Calculated properties

Compound; Space group; Case; Method; Remark; Result
NbAg6SbSe6Te2; No. 160; -; PBEsol; -; Ag3NbSe3Te–Ag3SbSe3Te mixing energy (R3m endmembers as reference) -0.903 meV atom⁻¹
FeCo2; C2/m; (001) surface, 7.9 Å film; HISS; -; computed band gap 0.0 eV
marrite (PbAgAsS3); -; -; HSE06; -; computed direct band gap 2.102 eV
Zr3CoPtNiAl3; P3; neutral Al-on-Zr antisite, 27-atom cell; r²SCAN; -; "mean outward displacement of first-shell atoms from the defect site -0.067 Å; maximum host-atom displacement 0.203 Å"
SnTeS4; C2/m; sheet, 1 layer; HSE06+BSE; -; "exciton binding energy (lowest direct state) 0.494 eV; lowest dipole-allowed exciton energy 1.323 eV"
GaCo2Ir; No. 216; -; HSE12s; -; computed band gap 0.0 eV
Zn2HgTe3(010) surface; No. 9; 19.8 Å film; HSEsol; -; computed direct band gap 1.587 eV
MnTlCs2Cl6; No. 225; -; LDA; -; "near-Fermi-level density of states (DOS, window half-width ≈ 0.4 eV) 0.179 states/eV per atom; spin polarization near EF 99.78 %; maximum local spin moment 3.686 μB"
GaMnV; No. 107; -; MACE-MPA-0 (machine-learned potential); -; B0 146 GPa
CaCuAl; I4/mmm; (100) surface, 4.3 Å film; HSE06; doubtful; computed band gap 0.3 eV
CsSnF3; Pnma; (010) surface, 6.8 Å film; HISS+SOC; -; CBM depth below vacuum 1.5 eV
Al2GaN3; No. 12; carbon on the nitrogen site (site 1 of 4), 1 in 18; r2SCAN+D3(BJ)-ATM; doubtful: it includes the strain energy of another functional's geometry; substitution energy E_sub 4.4 eV
chalcopyrite MgGeAs2; -; -; PBE0; -; "computed widest band gap in the vicinity of the Fermi level 2.064 eV; computed occupied-unoccupied gap 2.064 eV"
TiLaPO; No. 129; yttrium on the lanthanum site, 1 in 8; WC; -; near-Fermi-level density of states (DOS, window half-width ≈ 0.4 eV) 0.501 states/eV per atom
Ni3Pd(010) surface; No. 12; 7.7 Å film; HSE06; doubtful: the cells may be in different spin or electronic states, so their differences needn't come from the stated change; vacuum work function 4.1 eV
InPd; No. 221; titanium on the indium site, 12.5% Ti; PBEsol; -; near-Fermi-level density of states (DOS, window half-width ≈ 0.4 eV) 0.472 states/eV per atom